DFT results

When the reaction H2 → H* + H* (dissociative adsorption) on bare β-Ga2O3(010) (1.37 nm² cell) is calculated with r2SCAN+rVV10, the difference in zero-point energy between the transition state and the adsorbed state is 0.01 eV, the ZPE correction to the transition state energy, referenced to the separated reactants is 0.13 eV and the zero-point energy correction to the adsorption energy before reaction is 0.12 eV.
We ran r2SCAN+rVV10 on the reaction N2H4(g) → NH2* + NH2* (dissociative adsorption; NH2 goes to the Ga atom and NH2 to the N atom) at two bonded surface atoms (bare Ga and bare N) on GaN(101̄0) clean surface (1.32 nm² surface cell) (remark: its electronic state is in doubt) and found that its difference in zero-point energy between the transition state and the adsorbed state is -0.23 eV and its ZPE correction to the transition state energy, referenced to the separated reactants is -0.15 eV.
We ran r2SCAN+rVV10 on the etch step (*Ge)3GeF + H2O(g) → (*Ge)3Ge(OH) + HF(g) (H2O replacing F) on Ge(111) with one F on each top Ge atom (1.25 nm² surface cell) and found that its ZPVE correction to the activation barrier from the adsorbed state is -0.02 eV, its ZPE correction to the transition-state energy (vs. separated reactants) is 0.06 eV, its zero-point correction to the adsorption energy before reaction is 0.08 eV and its ZPE correction to the reaction energy (separated reactants → separated products) is -0.02 eV.
When the reaction AsH2C(CH3)3(g) → AsHC(CH3)3* + H* (dissociative adsorption) at the two atoms of one dimer (bare As and bare As) on clean InAs(001) beta2(2x4) (top dimer, 2.96 nm² surface cell) is calculated with r2SCAN+rVV10 (remark: the adsorbed state is at another site), the difference in zero-point energy between the transition state and the adsorbed state is -0.10 eV and the zero-point energy correction to the adsorption energy before reaction is 0.01 eV.
We ran r2SCAN+rVV10 on the etch step (*N)2(*NH)SiCl + HF(g) + NH3(g) → (*N)2SiClF + *NH2 + NH3(g) (HF breaking the Si-N back bond (to *NH), with NH3 as the proton's relay) on β-Si₃N₄(0001) slab covered with 6.0 Cl/nm² and 6.0 NH/nm² (1.50 nm² surface cell) (remark: other bonds change too; the saddle may be that of another motion) and found that its zero-point correction to the activation barrier (from an intermediate) is 0.02 eV and its zero-point energy correction to the TS energy with respect to the isolated reactants is 0.18 eV.
We ran r2SCAN+rVV10 on the reaction O-H* + InMe3 → O-InMe2* + CH4 (first ligand exchange) on amorphous Al2O3 with 7.2 OH per nm² (1.11 nm² cell) (remark: one patch of a glass that a learned potential made) and found that its difference in zero-point energy between the transition state and the adsorbed state is -0.11 eV, its ZPE correction to the transition state energy, referenced to the separated reactants is -0.03 eV, its zero-point energy correction to the adsorption energy before reaction is 0.07 eV and its ZPE correction to the reaction energy, separated reactants → separated products is 0.06 eV.
We ran r2SCAN+rVV10 on the reaction S-H* + ZnEt2 → S-ZnEt* + C2H6 (first ligand exchange) on zb-ZnS(110) at one H₂S per top-layer Zn, with 1/3 of the H₂S dissociated into SH and H (1.22 nm² surface cell) (remark: the reference surface relaxed to a lower form) and found that its difference in zero-point energy between the transition state and the adsorbed state is -0.07 eV, its ZPE correction to the transition state energy, referenced to the separated reactants is -0.05 eV, its zero-point energy correction to the adsorption energy before reaction is 0.02 eV and its ZPE correction to the reaction energy, separated reactants → separated products is 0.07 eV.
We ran r2SCAN+rVV10 on the reaction MeOH → OMe* + H* (dissociative adsorption) on m-HfO₂(1̄11) surface, adsorbate-free (1.31 nm² supercell) and found that its ZPE(TS) − ZPE(adsorbed reactants) is -0.08 eV, its ZPE correction to the TS energy (relative to separated reactants) is -0.06 eV, its zero-point energy correction to the adsorption energy before reaction is 0.02 eV and its ZPE correction to the reaction energy, separated reactants to product is 0.02 eV.
We ran r2SCAN+rVV10 on the etch step (*O)3Si(NH2) + HCl(g) → (*O)2SiCl(NH2) + *OH (HCl breaking the Si-O back bond) on (101) face of α-cristobalite SiO₂ carrying 4.9 NH₂ per nm² (1.63 nm² surface cell) (remark: a proton is already shared or passed in the adsorbed state; the surface is metastable, as it has a lower form) and found that its change in zero-point energy from the adsorbed reactant to the transition state is 0.02 eV and its ZPE correction to the reactant adsorption energy is 0.13 eV.
We ran r2SCAN+rVV10 on the reaction SiH3Cl(g) → SiH2Cl* + H* (dissociative adsorption) at the two atoms of the upper terrace's last dimer (bare Si and bare Si) on otherwise H-passivated Si(001)-2×1 surface with rebonded SB steps (4.73 nm² surface cell) and found that its difference in zero-point energy between the transition state and the adsorbed state is -0.01 eV, its ZPE correction to the transition state energy, referenced to the separated reactants is 0.00 eV, its zero-point energy correction to the adsorption energy before reaction is 0.01 eV and its ZPE correction to the reaction energy, separated reactants → product is 0.03 eV.
We ran r2SCAN+rVV10 on the reaction H2O → OH* + H* (dissociative adsorption) on adsorbate-free Au(111) (1.16 nm² surface cell) and found that its difference in zero-point energy between the transition state and the adsorbed state is -0.15 eV, its ZPE correction to the transition state energy, referenced to the separated reactants is -0.10 eV, its zero-point energy correction to the adsorption energy before reaction is 0.05 eV and its ZPE correction to the reaction energy, separated reactants → product is -0.07 eV.
When the reaction O-H* + SnEt4 → O-SnEt3* + C2H6 (first ligand exchange) on hydroxylated rutile SnO₂(110) with 4.7 terminal OH and 4.7 μ-OH per nm² (1.29 nm² surface cell) is calculated with r2SCAN+rVV10 (remark: other bonds change too; sensitive to the slab's thickness), the difference in zero-point energy between the transition state and the adsorbed state is -0.13 eV, the ZPE correction to the transition state energy, referenced to the separated reactants is -0.13 eV and the ZPE correction to the reaction energy, separated reactants → separated products is 0.00 eV.
We ran r2SCAN+rVV10 on the ligand transfer Cl* + CF3COOH → CF3COO* + HCl, which hands CF3COO to a top Mg atom (originally bonded to 5 Cl) on MgCl2(10-14) (1.56 nm² cell) and found that its ZPVE correction to the activation barrier from the adsorbed state is -0.11 eV, its ZPE correction to the transition-state energy (vs. separated reactants) is -0.08 eV, its zero-point correction to the adsorption energy before reaction is 0.03 eV and its ZPE correction to the reaction energy (separated reactants → separated products) is -0.12 eV.
We ran r2SCAN+rVV10 on the ligand transfer O* + BBr3 → O-BBr2* + Br*, which hands Br to a top Zr atom (originally bonded to 6 O) on bare monoclinic ZrO2(-111) (1.33 nm² cell) (remark: the saddle covers only a later part of the step) and found that its ZPVE correction to the activation barrier from the adsorbed state is -0.01 eV and its ZPE correction to the transition-state energy (vs. separated reactants) is 0.03 eV.
We ran r2SCAN+rVV10 on the reaction PH3(g) + CH3* → PH2* + CH4(g) (exchange with a surface group; the molecule's H atom bonds to the surface group's C atom, and the rest of the molecule stays on the surface) at a surface Ga atom on GaP(110), otherwise clean (adsorbate on an adjacent P: H, cell area: 1.25 nm²) and found that its ZPE(TS) − ZPE(adsorbed reactants) is -0.09 eV, its ZPE correction to the TS energy (relative to separated reactants) is -0.01 eV, its zero-point energy correction to the adsorption energy before reaction is 0.08 eV and its ZPE correction to the reaction energy from separated reactants to separated products is 0.07 eV.
When the reaction AlCl3(g) + H* → AlCl2* + HCl(g) (exchange with a surface group; the molecule's Cl atom bonds to the surface group's H atom, and the rest of the molecule stays on the surface) at a surface N adatom on H-covered InN(0001)-2×2 with N adatoms (1.30 nm² cell) is calculated with r2SCAN+rVV10 (remark: the saddle may be that of another motion), the difference in zero-point energy between the transition state and the adsorbed state is -0.12 eV and the ZPE correction to the transition state energy, referenced to the separated reactants is -0.09 eV.